{"formula": "NaLiTa2O6", "sg": "R3", "case": "neutral Na-site vacancy (VNa), 40-atom cell", "xc": "r²SCAN", "average outward displacement of the defect's nearest neighbors [angstrom]": 0.034, "maximum displacement of a host atom from its unrelaxed position [angstrom]": 0.289}
{"formula": "GaAl2P3", "sg": "Imm2", "xc": "PW91", "mean atomic volume [A^3/atom]": 21.0}
{"formula": "Li2VAlO4", "sg": "Pmmn", "case": "(100) surface plane, 4.0 Å film", "xc": "PET-OMat-S (machine-learned potential)", "surface energy [J/m^2]": 0.54}
{"formula": "ordered In0.5Ga0.5S", "sg": "R3m", "case": "Hg replacing In (HgIn), 1 in 7", "xc": "r²SCAN", "remark": "doubtful: it includes the strain energy of another functional's geometry", "substitution energy [eV]": 1.86}
{"formula": "ScNbC2", "sg": "R-3m", "xc": "AM05", "electronic density of states near the Fermi level (within about 0.2 eV) [states/eV per atom]": 0.162, "average Fermi velocity [10⁵ m/s]": 5.350}
{"formula": "SnPbSe2", "sg": "P4/mmm", "xc": "PBE0", "remark": "doubtful: it includes the strain energy of another functional's geometry", "enthalpy of mixing ΔH_mix from the Fm-3m end members PbSe and SnSe [meV atom⁻¹]": 2.289}
{"formula": "In3AlGaAs5", "sg": "Cm", "case": "(010) surface plane, 8.4 Å film", "xc": "PBE0@PBE", "calculated bandgap energy [eV]": 2.25}
{"formula": "FeB-type TiSi", "sg": "Pnma", "case": "(010) surface, 5.4 Å film", "xc": "PBE", "work function φ [eV]": 4.09}
{"formula": "D019 ZrNi3", "case": "Cu replacing Ni (CuNi), 1 in 18", "xc": "r²SCAN", "lattice parameter a [angstrom]": 5.265, "cell parameter along the c axis [angstrom]": 4.305, "average nearest-neighbor distance at the 12-coordinate dopant site [angstrom]": 2.635, "ΔV_atom/V_atom [%]": 0.568}
{"formula": "InAlO3", "sg": "C2/m", "case": "neutral Al on the In site (AlIn), 30-atom cell", "xc": "PBE0@PBE", "calculated largest energy gap near the Fermi level [eV]": 4.930, "calculated E_LUMO − E_HOMO [eV]": 4.930}
{"formula": "gallium(III) nitride", "case": "(110) slab, about 10 Å thick, with Al for the outermost Ga", "xc": "PBE", "calculated bandgap energy [eV]": 1.85}
{"formula": "PdSn", "case": "(010) slab, about 8 Å thick, with Pt for the outermost Pd", "xc": "PBE", "work function φ [eV]": 4.39}